Computed values

| Crystal | System | Theory | Remark | ZPE(gas) − ZPE(crystal) [kJ/mol] |
|---|---|---|---|---|
| solid Li2(diglyme)(hfac)2(H2O) | molecular crystal, P-1, Z = 2 (primitive cell), ordered model of the disordered structure | rev-vdW-DF2 | this method missed its lab check on differences between like compounds | -8.7 |